DFT results

crystal  system  theory  remark  energy of mixing from MoPBr and WPBr as such sheets [meV/atom]
Mo3WP4Br4  2D form  SevenNet-0+D3(BJ) (machine-learned potential)  doubtful: the cell and its end members may not have kept one structure  0.567